a-SiO2 with OH:Si = 1:6 (Si36O75H6 cell), one CO2 molecule, lowest-energy interstitial site of one cell, centre 2.92 Å from the nearest pristine host atom, shortest contact with the host O···H 2.23 Å by rev-vdW-DF2 on r²SCAN+rVV10 geometries (remark: not checked against measurements; the glass is a bond-switching model) → dissolution energy (referenced to the free gas, negative if favorable) -0.51 eV
In2O3 in the amorphous state, In atom (bonded to 6 O; 3.97 Å from the defect) at an O vacancy holding one H (charge +1; as H on metal; the missing O was bonded to 3 In; nearest metals In at 1.9 Å, In at 2.0 Å, In at 2.9 Å, In at 3.6 Å and In at 3.7 Å) by LAK on r²SCAN geometries (remark: such values missed their lab check, which had only other elements; a learned potential made the glass) → ¹¹⁵In NMR quadrupolar coupling parameter C_Q -75 MHz
amorphous InGaZnO4 generated with a cooling rate of 3 K/ps, In atom (bonded to 4 O and 1 H; to 4 O without the defect; 1.85 Å from the defect) at an O vacancy holding one H (charge -1; as H on metal; the missing O was bonded to 2 Ga and 1 Zn; nearest metals Zn at 1.4 Å, Ga at 1.4 Å, Ga at 2.0 Å, Zn at 3.4 Å and Zn at 3.7 Å) by LAK on r²SCAN geometries (remark: such values missed their lab check, which had only other elements; a learned potential made the glass; it may ionize in a larger cell; metals trap two of the electrons, and in HSE06 such forms are almost never as stable as charge +1) → ¹¹⁵In NMR quadrupolar coupling parameter C_Q 302 MHz
Si, Ga(Si)–Fe(i) center, charge 0, spin 3/2, about C3v symmetry, nucleus: Si with 4 Si at 2.34 to 2.39 Å and 1 Fe at 2.45 Å, 2.45 Å from the atom with the most spin, mean of 3 alike by r²SCAN on HSE06 geometries → spin density integrated over the atom's Voronoi cell 0.046 electrons
aniline adsorbed on amorphous HfO2 with 6.7 F per nm², not dissociated, surface concentration 0.84E14 cm-2 by RPA@PBEsol//r²SCAN+rVV10 (remark: not checked against measurements; one small patch, and a learned potential made the glass; the surface is metastable, as it has a lower form) → E_ads (negative for stable adsorption) -1.44 eV
HfO2/SiO2/(001) Si heterostructure, model's 42 O atoms bonded to three Hf in the amorphous HfO2 in a stack by PBEsol on HSE06 geometries (remark: atoms' shifts narrowly missed their lab check; one small model of the interface; includes this model's interface dipole) → mean O 1s binding energy shift in the initial-state approximation with respect to the average line position within the amorphous SiO2 on top of the channel -0.09 eV, lowest initial-state O 1s binding energy relative to its average within the amorphous SiO2 film on the top face of the channel -0.52 eV, initial-state shift of the oxygen 1s binding energy (highest value, relative to the mean inside the amorphous SiO2 on the channel's upper face) 0.44 eV
Si32P4O74 model of phosphosilicate glass with one phosphorus atom per eight silicon atoms, one He atom, lowest-energy interstitial site of one cell, centre 3.26 Å from the nearest pristine host atom, shortest contact with the host He···O 3.26 Å by r²SCAN+rVV10 (remark: not checked against measurements; the glass is a bond-switching model) → dissolution energy (referenced to the free gas, negative if favorable) -0.05 eV, ZPE correction to the solution energy 0.01 eV
GeAsSe (space group Pnna), interstitial Ru by HSE06 (remark: a lower state may be missing; a charge may not be stable; a further charge may be stable; this method missed its lab check) → lowest stable charge state -3 e
WSi2 (space group I4/mmm, #139), free-standing [001] nanowire (d = 0.44 nm), 9 atoms/cell, cell formula W3Si6 by RPBE on rescaled r²SCAN geometries (remark: partly reconstructed from the ideal cut) → maximum magnetic moment per atomic site 0.49 μ_B, min. on-site moment μ_min (negative if antiparallel to μ_max) -0.01 μ_B, summed site magnetic moments Σm_i per 9-atom cell 0.84 μ_B
F2 adsorbed on β-Si3N4(0001) with 6.0 F and 6.0 NH per nm², coverage 0.67 per nm², intact by HSE06-D3//r²SCAN+rVV10 (remark: not checked against measurements; at best metastable, as a reacted form is lower in r2SCAN+rVV10) → E_ads (negative for stable adsorption) -0.09 eV
H2O adsorbate on a hydroxylated TiO2(001) anatase surface with a terminal OH coverage of 4.7 per nm², not dissociated, surface concentration 0.78E14 cm-2 by HSE06-D3//r²SCAN+rVV10 (remark: not checked against measurements; the real surface's reconstruction is left out) → E_ads (negative for stable adsorption) -0.69 eV
Cu atom inserted into amorphous HfSiO4, charge state q = +1, lowest-energy site per supercell, averaged over supercells by r2SCAN (remark: this method missed its lab check; a learned potential made the glass) → minimum interatomic distance to Cu 1.89 Å
a-In–Ga–Zn–O with cation ratio In:Ga:Zn = 2:1:3, Ga atom (bonded to 4 O; 3.90 Å from the defect) at interstitial H (charge +1; as a hydroxyl; nearest metals Zn at 2.5 Å, Zn at 2.5 Å, In at 2.7 Å, Zn at 2.7 Å and In at 3.0 Å) by LAK on r²SCAN geometries (remark: such values missed their lab check; a learned potential made the glass) → C_Q (e²qQ/h) of ⁷¹Ga -8.0 MHz
the aqueous cleavage of the Si-N bond of Si(NH2)3-NHSiH3 (a cluster model of silicon nitride) by water (helped by acetic acid), 3 further explicit waters, etchant at 1 mol/L, associative path by r²SCAN-D4/SMD//B3LYP-D4 (remark: this method missed its lab check) → Gibbs free energy of the fourth transition state (Si-N bond cleavage) relative to the separated reactants at 25 °C -13.5 kJ/mol, Gibbs free energy of the product complex relative to the separated reactants at 25 °C -110.4 kJ/mol
free pair of neutral magnesium and platinum atoms, state: lowest found, energy reference: free atoms by scalar-relativistic MP2 (remark: not checked against measurements; lacks spin-orbit coupling, which matters here; less sure, as one determinant describes the pair poorly) → pair potential V(r) at r = 1.4 Å 17.55 eV, pair potential V(r) at r = 2.2 Å -2.084 eV
a-SiO2 (4.1 OH/nm²), etch step (*O)3SiF + CF4(g) → (*O)2SiF2 + *OCF3 (CF4 breaking the Si-O back bond), Si site with initial bond lengths Si-F 1.56 Å and Si-O 1.61, 1.62, 1.63 Å, breaking the 1.63 Å bond, 1.45 nm² cell by HSE06-D3(BJ)//r²SCAN+rVV10 (remark: not checked against measurements; one patch of a glass that a learned potential made; one site of one small amorphous model; the surface is metastable, as it has a lower form) → binding energy of the reactant to the surface (negative if bound) -0.50 eV, reaction energy from separated reactants to product -1.60 eV
Ru(C2H5)* + O* → Ru(C2H4)* + OH* step on the (0001) surface of Ru by harmonic transition-state theory on optB88-vdW//rev-vdW-DF2 (remark: the same calculation in rev-vdW-DF2 missed its lab check on barriers) → log10 of the forward rate constant in site⁻¹ s⁻¹ at 200 °C and unit coverages 2.3, log10 of the forward rate constant in site⁻¹ s⁻¹ at 300 °C and unit coverages 4.1, log10 of the forward rate constant in site⁻¹ s⁻¹ at 400 °C and unit coverages 5.3, log10 of the reverse reaction rate per site in s⁻¹ at unit coverages and 300 °C 8.8
bare W(110) against amorphous Si3N4 having 4.3 NH2 and 4.3 NH sites per nm², initial uptake of MoF6 with no inhibitor, P_prec = 10 Pa by transition-state theory on optB88-vdW//r²SCAN+rVV10 (no better than guessing on published processes) (remark: r2SCAN+rVV10 missed its lab check on sticking probabilities; first steps on ideal surfaces, not a film's selectivity; one patch of a glass that a learned potential made; the slab has a lower form; this approach missed its lab check on selectivity; uptake on W(110) may be too high) → lg of the substrate-to-substrate uptake rate ratio, W(110) divided by Si3N4, T = 250 °C 0.5, lg of the substrate-to-substrate uptake rate ratio, W(110) divided by Si3N4, T = 400 °C 1.8
LaPt2B2C (space group I4/mmm), r2SCAN structure by PBEsol + Boltzmann transport with a constant relaxation time (remark: the same calculation in r2SCAN missed its lab check on Hall coefficients for a constant mean free path) → ordinary Hall effect (OHE) coefficient in a weak a-axis magnetic field at 295 K (negative for electrons) -1.29 ×10⁻¹⁰ m³/C, low-field ordinary Hall coeff. (295 K, B ∥ c, n-type negative) -2.70 ×10⁻¹⁰ m³/C, directionally averaged low-field Hall coefficient R0 at T = 295 K -1.76 ×10⁻¹⁰ m³/C
YAl3N4 (space group Cm, #8), Mo(i) defect, atomically ordered alloy by r2SCAN (remark: this charge state isn't settled) → closest molybdenum–nitrogen distance, charge state +6 1.83 Å, closest molybdenum–nitrogen distance, charge state +4 1.86 Å, closest molybdenum–nitrogen distance, charge state +3 2.18 Å, closest molybdenum–nitrogen distance, charge state +2 2.25 Å, closest molybdenum–nitrogen distance, charge state +1 2.34 Å, closest molybdenum–nitrogen distance, charge state -1 1.90 Å
reaction AsCl2(SH)(g) → AsCl(SH)(g) + Cl(g) by PBE0-D3(BJ)//ωB97X-D3(BJ) (remark: not checked against measurements) → bond dissociation energy at 0 K 3.14 eV
gaseous TeOF⁻, singlet, anion of: fluorooxotellurium by PBE0-D3(BJ)//ωB97X-D3(BJ) → triplet energy relative to the singlet (without ZPE) 0.35 eV
polar orthorhombic (Pca21) ZrO2 with S on 6.25% of the anion sites, stress-free, Zr32O60S4 cell by PBEsol (remark: not checked against measurements) → average ion-clamped dielectric constant ε∞ 6.08
net deposition reaction MoCl5 (g) + 5⁄3 NH3 (g) -> Mo (s) + 5⁄6 N2 (g) + 5 HCl (g) by ωB97M-V with measured sublimation enthalpies (remark: this method missed its lab check) → 298 K reaction enthalpy -0.15 eV